[DFT-r2SCAN] Re at a Σ3(110) twist GB in bcc Mo, one solute per 0.84 nm² of boundary area (remark: not checked against measurements): surface binding energy of the solute relative to a substitutional site in bulk Mo, negative for binding, at the most stable site on either fracture surface = -0.01 eV